{"formula": "hydrogen interstitial (H_i) in amorphous In-Sb oxide with In:Sb = 5:1", "xc": "HSE06 hybrid DFT", "remark": "a learned potential made the glass; not checked against measurements; the RPA puts such levels lower in energy; some of its traps are shallow in r2SCAN, and may ionise in a larger cell", "standard deviation over sites of the transition level (+1/-1) [eV]": 0.16, "standard deviation over sites of the transition level (+1/-1, after any downhill hop at each charge) [eV]": 0.19}
{"formula": "interstitial H in amorphous In-Y oxide (In:Y = 5:1)", "xc": "HISS", "remark": "a learned potential made the glass; not checked against measurements", "standard deviation over sites of the transition level (+1/-1, counting only the hydride at -1) [eV]": 0.30}